{"formula": "CdN6", "sg": "C2, No. 5", "case": "uniaxial strain ε = -1.2% along [100]", "xc": "r2SCAN meta-GGA", "lowest optical phonon at the zone centre (negative if imaginary) [cm⁻¹]": 52.45, "mean electronic relative permittivity": 3.349, "long-wavelength refractive index (mean over directions)": 1.830}
{"formula": "SrGaAlS4", "sg": "P4/nbm", "xc": "BLYP", "hole mass (harmonic mean over directions) [m_e]": 1.001}
{"formula": "NbRh2Hg", "sg": "I4/mmm", "case": "+1% biaxial strain in the (001) plane", "xc": "SevenNet-l3i5 (machine-learned potential)", "remark": "doubtful: it relaxed to a cell whose proportions differ from the given one's by over 8%", "volume [Å³ per atom]": 16.6}
{"formula": "Ta2NbVN4", "sg": "P4mm, No. 99", "xc": "r2SCAN meta-GGA", "remark": "not the ground state; doubtful", "formation energy [eV per atom]": -1.10}
{"formula": "MgZr3C", "sg": "Pm-3m, No. 221", "xc": "r2SCAN meta-GGA", "lowest optical phonon at the zone centre (negative if imaginary) [cm⁻¹]": 176.6}
{"formula": "Fe6ZnSi", "sg": "P4/mmm", "case": "on the lattice of Fe6SnSi", "xc": "PET-OMat-S (machine-learned potential)", "remark": "without LO-TO splitting", "highest zone-center phonon [cm⁻¹]": 303}
{"formula": "AgInSn", "sg": "P2/m, No. 10", "xc": "r2SCAN+SOC", "density of states within about 0.2 eV of the Fermi level [states/eV per atom]": 0.338}
{"formula": "Ge2BiSbSe6", "sg": "R3, No. 146", "xc": "DFT-LDA", "remark": "doubtful: the gap is so narrow that the bands may be crossed or inverted", "theoretical band gap [eV]": 0.09}
{"formula": "MnCo7", "sg": "Fm-3m, No. 225", "xc": "DFT (PBEsol)", "elastic constant C44 [GPa]": 164.2, "largest spin moment on one atom [μB]": 1.848, "Poisson's ratio (Hill average)": 0.253, "longitudinal speed of sound in a polycrystal [km/s]": 6.087, "transverse speed of sound in a polycrystal [km/s]": 3.500, "elastic Debye temperature [K]": 530.1}
{"formula": "Na2ZnSiS2Se2", "sg": "Fmm2, No. 42", "case": "biaxially strained by +2.4% in the (010) plane", "xc": "DFT (PBEsol)", "lowest optical phonon at the zone centre (negative if imaginary) [cm⁻¹]": 63.01, "mean electronic relative permittivity": 4.784, "long-wavelength refractive index (mean over directions)": 2.187}
{"formula": "CuIn", "sg": "P6_3/mmc, No. 194", "xc": "rMS-RPBEl", "volume [Å³ per atom]": 18.7}
{"formula": "MoTa2NbC4", "sg": "Pmmm", "xc": "DFT (PBEsol)", "theoretical band gap [eV]": 0.00}